According to r2SCAN+rVV10, Mo (110) on top of AgAlTe₂ (110) (remark: this method failed a lab check: work of separation) has a work of interfacial separation of 1.91 J/m².

According to r²SCAN, a LaRh₂ contact on H-terminated diamond (110) has an interface energy of 0.34 J/m².